Computed values

Task: estimate the GGA-PBEsol result for ZnKP (space group P6₃/mmc, hexagonal) (temperature: 300).
Answer: κL in the highest-conductivity direction (BTE, PBEsol, 300 K) 7.00 W/m-K, phonon thermal conductivity κph in the direction where it is lowest, from the Boltzmann equation with the PBEsol functional at 300 K 2.23 W/m-K, max/min anisotropy ratio of κ_lat at 300 K from Boltzmann transport calculations using the PBEsol functional 3.13, orientation-averaged κph at 300 K with all elements monoisotopic, from PBEsol Boltzmann transport 5.62 W/m-K, PBEsol-BTE average phonon linewidth normalized by frequency at 300 K 1.1 % and mean free path at which the normalised cumulative κph reaches 0.5 at 300 K in PBEsol BTE calculations 18.3 nm